Calculated properties

| compound | space group | theory | remark | result |
|---|---|---|---|---|
| PbGeSi₁₀ | P1, no. 1 | DFT (PBEsol) | doubtful: the k-mesh, or the interpolation on it, may be too coarse | length of lattice vector a 3.927 Å; b lattice parameter 7.872 Å; lattice parameter c 8.805 Å; average distance from Pb to its 4 nearest neighbors 2.582 Å |
| Au4CoCuSn2 | I4mm | SevenNet-l3i5 (machine-learned potential) | - | ΔE_f 0.07 eV/atom |